Sr2AuSi3 (strontium gold silicide) (space group P6/mmm) was studied in r²SCAN, where its elastic shear modulus equals 52 GPa and its tensile modulus equals 125 GPa.